{"formula": "orthorhombic BiBaRb", "sg": "#62", "case": "temperature: 300", "xc": "Boltzmann equation in PET-MAD, on a structure that the potential relaxed and DFT didn't", "coherence fraction κC/κL at 300 K (MLIP, BTE) [%]": 10, "Γ_4ph/Γ_total of heat-carrying modes (300 K, BTE, ML potential) [%]": 14, "cutoff MFP giving half of the total lattice thermal conductivity at 300 K by the BTE with a machine-learned force field [nm]": 12.8}
{"formula": "hexagonal NbNaS2", "sg": "#194", "case": "temperature: 300", "xc": "Boltzmann equation in PET-MAD, on a structure that the potential relaxed and DFT didn't", "coherence fraction κC/κL at 300 K (MLIP, BTE) [%]": 1, "Γ_4ph/Γ_total of heat-carrying modes (300 K, BTE, ML potential) [%]": 8, "cutoff MFP giving half of the total lattice thermal conductivity at 300 K by the BTE with a machine-learned force field [nm]": 43.3}
{"formula": "monoclinic CaLiCl3", "sg": "#15", "case": "temperature: 300", "xc": "Boltzmann equation in PET-MAD, on a structure that the potential relaxed and DFT didn't", "coherence fraction κC/κL at 300 K (MLIP, BTE) [%]": 27, "Γ_4ph/Γ_total of heat-carrying modes (300 K, BTE, ML potential) [%]": 19, "cutoff MFP giving half of the total lattice thermal conductivity at 300 K by the BTE with a machine-learned force field [nm]": 10.9}
{"formula": "SrTh2N2F4", "sg": "P-3m1", "case": "temperature: 300", "xc": "Boltzmann equation in PET-MAD, on a structure that the potential relaxed and DFT didn't", "coherence fraction κC/κL at 300 K (MLIP, BTE) [%]": 8, "Γ_4ph/Γ_total of heat-carrying modes (300 K, BTE, ML potential) [%]": 5, "cutoff MFP giving half of the total lattice thermal conductivity at 300 K by the BTE with a machine-learned force field [nm]": 9.7}
{"formula": "tetragonal strontium fluoroiodide", "sg": "#129", "case": "temperature: 300", "xc": "Boltzmann equation in PET-MAD, on a structure that the potential relaxed and DFT didn't", "coherence fraction κC/κL at 300 K (MLIP, BTE) [%]": 4, "Γ_4ph/Γ_total of heat-carrying modes (300 K, BTE, ML potential) [%]": 7, "cutoff MFP giving half of the total lattice thermal conductivity at 300 K by the BTE with a machine-learned force field [nm]": 13.9}
{"formula": "orthorhombic AgK2P", "sg": "#63", "case": "temperature: 300", "xc": "Boltzmann equation in PET-MAD, on a structure that the potential relaxed and DFT didn't", "coherence fraction κC/κL at 300 K (MLIP, BTE) [%]": 9, "Γ_4ph/Γ_total of heat-carrying modes (300 K, BTE, ML potential) [%]": 17, "cutoff MFP giving half of the total lattice thermal conductivity at 300 K by the BTE with a machine-learned force field [nm]": 8.9}
{"formula": "rhombohedral barium hexafluoronickelate(IV)", "sg": "#148", "case": "temperature: 300", "xc": "Boltzmann equation in PET-OMat, on a structure that the potential relaxed and DFT didn't", "coherence fraction κC/κL at 300 K (MLIP, BTE) [%]": 8, "Γ_4ph/Γ_total of heat-carrying modes (300 K, BTE, ML potential) [%]": 27, "cutoff MFP giving half of the total lattice thermal conductivity at 300 K by the BTE with a machine-learned force field [nm]": 7.7}
{"formula": "hexagonal MoTaCsN4", "sg": "#173", "case": "temperature: 300", "xc": "Boltzmann equation in PET-OMAD, on a structure that the potential relaxed and DFT didn't", "coherence fraction κC/κL at 300 K (MLIP, BTE) [%]": 27, "Γ_4ph/Γ_total of heat-carrying modes (300 K, BTE, ML potential) [%]": 26, "cutoff MFP giving half of the total lattice thermal conductivity at 300 K by the BTE with a machine-learned force field [nm]": 2.8}